First-principles data

formula, theory, r2SCAN overall share of conduction-band-edge spins along a single axis [%], valence-band-edge valley splitting calculated with r²SCAN [meV]
sulvanite-type copper tantalum telluride, r²SCAN with spin-orbit coupling, 33, 0.000